crystal; symmetry; case; theory; remark; surface energy [J/m²]
BaMn2Fe4O11; P63/mmc; (0001) surface; r2SCAN+U; may be polar; 1.1
monoclinic CuGeSiP3(11-1) surface; #8; -; LDA; -; 0.9
orthorhombic Cu9Al27SbAs17Se18(100) surface; #25; -; r2SCAN; -; 0.7
cubic CuMg7Sc16O32(100) surface; #215; -; r2SCAN; -; 1.4